## a free-standing (011) film of 8 cation layers cut from polar orthorhombic (Pca21) HfO2, polar axis c, with 3 HCl taken up on each face per 37 Å² cell
one-shot HSE06 on r2SCAN+rVV10 orbitals and geometries results
remark: not checked against measurements; includes the effect of the field from its faces' net charge; it may have no barrier to the lower form; rough, as the bare film leaves this phase; only metastable
energy change from the bare film (per HCl taken up, negative if favorable): -0.934 eV

## Pca2_1 ZrO2 (001) slab in vacuum (6 cation layers), polar axis c, with 3 H2O taken up on each face per 27 Å² cell, faces named by its polarization as cut
r2SCAN+rVV10 results
remark: this method missed its lab check; the film left that phase as it relaxed, and what it became depends on the search; rough, as the bare film leaves this phase
energy change from the bare film (per H2O taken up, negative if favorable): -1.339 eV

## substrate-free Hf0.5Zr0.5O2 film 8 cation layers thick, cut parallel to the (112) plane of the tetragonal P42/nmc crystal, indexed on a 3.6 × 3.6 × 5.2 Å cell, Hf and Zr in alternate planes, with 1 × (O replaced by NH) on each face per 37 Å² cell
one-shot HSE06 on r2SCAN+rVV10 orbitals and geometries results
remark: not checked against measurements; it may have no barrier to the lower form; rough, as the bare film leaves this phase; only metastable
energy change from the bare film (per O replaced by NH, taking up NH3 and giving off H2O, negative if favorable): 1.363 eV